ordered InTe0.5Se0.5 (space group Cm, monoclinic), 2D slab, 2 layers; HISS; conduction-band effective mass 0.35 m₀
Ag5Cu3Pd (space group Imm2, orthorhombic); r2SCAN; N(E) within ~0.4 eV of E_F 0.258 states/eV per atom; mixing enthalpy with respect to I4/mmm PdCu8 and I4/mmm PdAg8 85.14 meV atom⁻¹